Task: estimate the DFT (LDA) result for SnZnHf4 (P4/mmm, #123) (1/1 SL).
Answer: density of states within about 0.4 eV of the Fermi energy 0.675 states/eV per atom

Q: What does DFT-PBEsol give for Ni5Cu5Ti2 (Pmma, #51) (2/2 SL)?
A: The density of states within about 0.4 eV of the Fermi energy is 0.583 states/eV per atom, the modulus of rigidity (Hill average) is 77.48 GPa, the Young's modulus E in the Hill approximation is 204.1 GPa, the isotropic Poisson ratio (VRH) is 0.317, the longitudinal wave velocity of the polycrystalline aggregate is 5.834 km/s and the transverse sound velocity vt of the polycrystalline aggregate is 3.018 km/s.

Q: What does DFT (LDA) give for Ti4CrWGa4 (P4/m)?
A: The density of states within about 0.4 eV of the Fermi energy is 0.685 states/eV per atom, the degree of spin polarisation around EF is -18.68 % and the maximum spin magnetic moment on a single atom is 2.470 μ_B.

Task: estimate the DFT-PBEsol result for ZnAu2Ni (P4/mmm, #123).
Answer: density of states within about 0.4 eV of the Fermi energy 0.380 states/eV per atom

Task: estimate the DFT-r2SCAN result for HgAgNi8Hf2 (Pmn21, #31) (2/2 SL).
Answer: density of states within about 0.4 eV of the Fermi energy 0.674 states/eV per atom

Q: What does SCAN give for Cd2NaKSb2 (P-3m1, #164)?
A: The density of states within about 0.4 eV of the Fermi energy is 0.087 states/eV per atom.

Q: What does DFT-PBEsol give for Pt2B (P63/mmc, #194)?
A: The density of states within about 0.4 eV of the Fermi energy is 0.511 states/eV per atom.

Task: estimate the WC result for AuMgB4 (P6/mmm, #191) (1/1 SL).
Answer: density of states within about 0.4 eV of the Fermi energy 0.281 states/eV per atom

Task: estimate the DFT-r2SCAN result for Cu2LaMg (P63/mmc, #194).
Answer: density of states within about 0.4 eV of the Fermi energy 0.669 states/eV per atom

Task: estimate the TPSS result for PtNiTi6 (Pm-3, #200) (1/1 SL).
Answer: density of states within about 0.4 eV of the Fermi energy 1.282 states/eV per atom

Task: estimate the PBEsol+SOC result for Pt2Ni3Co3 (Pmmm, #47) (1/1 SL).
Answer: density of states within about 0.4 eV of the Fermi energy 1.252 states/eV per atom, maximum spin magnetic moment on a single atom 1.732 μ_B and magnitude of the largest atomic orbital magnetic moment 0.097 μ_B

Q: What does WC give for PtTi2 (I4/mmm, #139)?
A: The density of states within about 0.4 eV of the Fermi energy is 0.742 states/eV per atom.

Task: estimate the DFT-PBEsol result for Au3PdIn (P3m1).
Answer: density of states within about 0.4 eV of the Fermi energy 0.350 states/eV per atom

Q: What does DFT-PBEsol give for MoReB2 (P2/c, #13) (2/2 SL)?
A: The density of states within about 0.4 eV of the Fermi energy is 0.503 states/eV per atom.

Task: estimate the DFT-HSE06 result for CdCoNdLaMg (Pmmm, #47) (1/1 SL).
Answer: density of states within about 0.4 eV of the Fermi energy 0.569 states/eV per atom, degree of spin polarisation around EF 2.77 % and maximum spin magnetic moment on a single atom 2.938 μ_B

Task: estimate the DFT-HSE06 result for BiIn4 (P-3m1, #164) (remark: doubtful: differences from other cells or methods may come from unequal k-meshes, smearings or other settings).
Answer: density of states within about 0.4 eV of the Fermi energy 0.412 states/eV per atom

Q: What does DFT (LDA) give for AlPdY2 (Amm2, #38)?
A: The density of states within about 0.4 eV of the Fermi energy is 0.983 states/eV per atom.

Q: What does mBEEF give for Ni3Pd3Sn2 (Pmm2) (1 + 1 superlattice)?
A: The density of states within about 0.4 eV of the Fermi energy is 0.709 states/eV per atom.

Task: estimate the MVS result for Ru3Ir3Nb2 (P-6m2, #187) (1/1 SL).
Answer: density of states within about 0.4 eV of the Fermi energy 0.944 states/eV per atom

Q: What does rev-vdW-DF2 give for MnSeS (P-3m1, #164) (4/4 SL)?
A: The density of states within about 0.4 eV of the Fermi energy is 0.523 states/eV per atom, the degree of spin polarisation around EF is -30.97 % and the maximum spin magnetic moment on a single atom is 2.770 μ_B.

Task: estimate the MS2 result for hcp Au (P63/mmc).
Answer: density of states within about 0.4 eV of the Fermi energy 0.298 states/eV per atom

Q: What does r2SCAN+SOC give for GaHf2C (R3m, #160)?
A: The density of states within about 0.4 eV of the Fermi energy is 0.303 states/eV per atom.

Task: estimate the DFT-PBEsol result for BiGaInCoLa (Pmm2, #25) (2/2 SL).
Answer: density of states within about 0.4 eV of the Fermi energy 0.682 states/eV per atom, modulus of rigidity (Hill average) 28.38 GPa, Young's modulus E in the Hill approximation 75.35 GPa, isotropic Poisson ratio (VRH) 0.327, longitudinal wave velocity of the polycrystalline aggregate 3.632 km/s and transverse sound velocity vt of the polycrystalline aggregate 1.840 km/s

Task: estimate the SOGGA result for Mn2Rh2Co2AlGa (P-4m2) (1 + 1 superlattice).
Answer: density of states within about 0.4 eV of the Fermi energy 0.596 states/eV per atom, degree of spin polarisation around EF 70.32 % and maximum spin magnetic moment on a single atom 3.047 μ_B

Q: What does MS1 give for Zr6PbCd (P4/nmm, #129) (2/2 SL)?
A: The density of states within about 0.4 eV of the Fermi energy is 0.971 states/eV per atom.

Task: estimate the vdW-DF-cx result for Al3Ni2CoRu2 (R3m, #160).
Answer: density of states within about 0.4 eV of the Fermi energy 0.770 states/eV per atom, degree of spin polarisation around EF -35.57 % and maximum spin magnetic moment on a single atom 1.604 μ_B

Q: What does OFR2 give for Ni3PdCo2 (P3m1, #156)?
A: The density of states within about 0.4 eV of the Fermi energy is 1.186 states/eV per atom, the degree of spin polarisation around EF is -68.46 % and the maximum spin magnetic moment on a single atom is 1.828 μ_B.

Task: estimate the DFT-r2SCAN result for CsRbCd2SbBi (Pmm2, #25) (1/1 SL) (remark: doubtful: the k-mesh, or the interpolation on it, may be too coarse).
Answer: density of states within about 0.4 eV of the Fermi energy 0.117 states/eV per atom

Q: What does revTPSS give for Sc3GeS2 (Immm)?
A: The density of states within about 0.4 eV of the Fermi energy is 0.323 states/eV per atom.

Task: estimate the DFT (LDA) result for Ru3WTa4 (P4/mmm, #123).
Answer: density of states within about 0.4 eV of the Fermi energy 0.898 states/eV per atom

Task: estimate the v2-sregTM result for Sn4AuSb (R-3m, #166).
Answer: density of states within about 0.4 eV of the Fermi energy 0.453 states/eV per atom

Task: estimate the DFT (LDA) result for Cu2SiGeAs2S2 (R3m, #160) (2/2 SL).
Answer: density of states within about 0.4 eV of the Fermi energy 0.083 states/eV per atom